First-principles data

formula & functional & result \\
\hline
rhombohedral LaAlO3(01-12)/normal spinel MgIn2S4(100) stack & r²SCAN+rVV10 & minimum distance across the interface d_min 1.93 angstrom \\
trigonal Ag2F(10-10)/tetragonal ZnF2(110) stack, fit 2 & r²SCAN+rVV10 & minimum distance across the interface d_min 1.94 angstrom; interface dipole potential step ΔV -0.598 eV \\
P4/mmm NbRu(110) on R-3c InF3(0001) & r²SCAN+rVV10 & minimum distance across the interface d_min 1.93 angstrom; interface dipole potential step ΔV -0.881 eV \\
CrSi2-type TaGe2(10-10)/cubic NaF(100) stack & r²SCAN+rVV10 & minimum distance across the interface d_min 2.12 angstrom; interface dipole potential step ΔV 2.31 eV \\
face-centered cubic Pt(100)/cubic InAs(100) stack & r²SCAN+rVV10 & minimum distance across the interface d_min 2.41 angstrom; interface dipole potential step ΔV 0.241 eV \\
Fm-3m Pd(100) on Pm-3m KMgF3(100) & r²SCAN+rVV10 & minimum distance across the interface d_min 2.52 angstrom; interface dipole potential step ΔV 0.979 eV \\
P4/mbm Mo3B2(201) on F-43m AlSb(110) & r²SCAN+rVV10 & minimum distance across the interface d_min 2.19 angstrom; interface dipole potential step ΔV 0.287 eV \\
hexagonal Ti(0001)/rhombohedral LaAlO3(0001) stack, fit 3 & r²SCAN+rVV10 & minimum distance across the interface d_min 2.00 angstrom; interface dipole potential step ΔV 1.97 eV \\
P6/mmm LaCu2(10-11) on P63mc GaN(10-10) & r²SCAN+rVV10 & minimum distance across the interface d_min 2.30 angstrom; interface dipole potential step ΔV -1.74 eV \\
cubic TaN(100)/tetragonal Sr3Ti2O7(001) stack & r²SCAN+rVV10 & minimum distance across the interface d_min 2.09 angstrom; interface dipole potential step ΔV 1.77 eV \\
Pm-3m ThRh3(100) on Fm-3m CaS(100) & r²SCAN+rVV10 & minimum distance across the interface d_min 2.57 angstrom; interface dipole potential step ΔV 2.43 eV \\
P21/m HfTe3(001) on P21/c HfO2(111) & r²SCAN+rVV10 & minimum distance across the interface d_min 3.19 angstrom; interface dipole potential step ΔV -0.850 eV \\
face-centered cubic Pt(100)/cubic GaSb(110) stack, fit 2 & r²SCAN+rVV10 & minimum distance across the interface d_min 2.40 angstrom; interface dipole potential step ΔV 1.45 eV \\
trigonal NiTe2(0001)/cubic MgS(100) stack & r²SCAN+rVV10 & minimum distance across the interface d_min 3.34 angstrom; interface dipole potential step ΔV 0.194 eV \\
L12 NbRh3(110)/InSe(0001) [P63/mmc] stack & r²SCAN+rVV10 & minimum distance across the interface d_min 2.46 angstrom; interface dipole potential step ΔV -0.956 eV \\
Fm-3m Ag(100) on Fm-3m K2Te(111), fit 3 & r²SCAN+rVV10 & minimum distance across the interface d_min 3.10 angstrom; interface dipole potential step ΔV 2.53 eV \\
ζ-Fe2N-type W2C(101)/cubic BAs(111)B stack, fit 2 & r²SCAN+rVV10 & minimum distance across the interface d_min 1.61 angstrom; interface dipole potential step ΔV -0.583 eV \\
cubic Co2MnSi(111)/cubic C(110) stack, fit 3 & r²SCAN+rVV10 & minimum distance across the interface d_min 2.00 angstrom \\
L12 ScRh3(110)/cubic ZnS(110) stack & r²SCAN+rVV10 & minimum distance across the interface d_min 2.20 angstrom; interface dipole potential step ΔV -0.355 eV \\
Fm-3m Pt(100) on C2/c Ba2ZnO3(001) & r²SCAN+rVV10 & minimum distance across the interface d_min 2.02 angstrom; interface dipole potential step ΔV 2.54 eV \\
cubic LaPt2(100)/cubic BaO(100) stack & r²SCAN+rVV10 & minimum distance across the interface d_min 2.17 angstrom; interface dipole potential step ΔV 2.51 eV \\
monoclinic NbAs2(20-1)/cubic C(110) stack & r²SCAN+rVV10 & minimum distance across the interface d_min 2.02 angstrom \\
tetragonal Pd4Se(100)/cubic InSb(110) stack & r²SCAN+rVV10 & minimum distance across the interface d_min 2.57 angstrom; interface dipole potential step ΔV 0.481 eV \\
α-Ti3AlC2(0001)/orthorhombic ZnSiN2(010) stack & r²SCAN+rVV10 & minimum distance across the interface d_min 2.08 angstrom; interface dipole potential step ΔV 0.690 eV \\
TaN(10-10) [P-62m]/tetragonal NaMgAs(001) stack, fit 2 & r²SCAN+rVV10 & minimum distance across the interface d_min 2.24 angstrom \\
face-centered cubic Pt(100)/orthorhombic SrHfO3(010) stack & r²SCAN+rVV10 & minimum distance across the interface d_min 2.08 angstrom; interface dipole potential step ΔV 1.47 eV \\
tetragonal Nb5Se4(110)/cubic BeSe(110) stack & r²SCAN+rVV10 & minimum distance across the interface d_min 2.56 angstrom; interface dipole potential step ΔV -0.286 eV \\
hexagonal BeO(11-20)/trigonal SiO2(10-11) stack, fit 2 & r²SCAN+rVV10 & minimum distance across the interface d_min 1.50 angstrom \\
cubic ZrMo2(100)/monoclinic La2Si2O7(011) stack & r²SCAN+rVV10 & minimum distance across the interface d_min 2.12 angstrom; interface dipole potential step ΔV 2.51 eV \\
cubic FeCo(110)/orthorhombic SrZrO3(001) stack & r²SCAN+rVV10 & minimum distance across the interface d_min 2.08 angstrom; interface dipole potential step ΔV 2.28 eV \\
face-centered cubic Al(100)/sulvanite-type Cu3TaTe4(100) stack & r²SCAN+rVV10 & minimum distance across the interface d_min 2.44 angstrom; interface dipole potential step ΔV 0.476 eV \\
α-Ti2Se(100)/cubic BeS(110) stack & r²SCAN+rVV10 & minimum distance across the interface d_min 2.19 angstrom; interface dipole potential step ΔV -0.667 eV \\